Computed values

1. α-cristobalite SiO2(101) with 4.9 single silanols per nm², band of the symmetric N-C stretch of CH3 bonded to N (one mode per cell) at the reacting site before the step O-Hf(C5H5)(NMe2)(OH)* + H2O → O-Hf(C5H5)(OH)2* + HNMe2 (earlier: HfCp(NMe2)3 binds at O-H and loses NMe2 as HNMe2, then H2O replaces the grafted group's NMe2 with OH, releasing HNMe2), 1.6 nm² cell: r2SCAN+rVV10 (remark: such values missed their lab check in r2SCAN+rVV10) harmonic normal-mode frequency 965 1/cm, vibrational wavenumber in the harmonic approximation with hydrogen exchanged for deuterium 836 1/cm
2. clean Si(111) 2×2 adatom reconstruction, band of the bend of SiH bonded to three Si (2 modes per cell) at the reacting site after the step AsH3(g) → AsH2* + H* (at an adatom and the nearest rest atom (bare Si and bare Si)), 1.5 nm² cell: rev-vdW-DF2 (remark: the product may have lower forms) harmonic vibrational frequency (intensity-weighted average) 603 1/cm